Calculated properties

| Compound | Symmetry | System | Method | E_vac − E_F [eV] |
|---|---|---|---|---|
| Al2IrLa (11-20) surface | R3m | 6.5 Å thin film | LDA | 3.93 |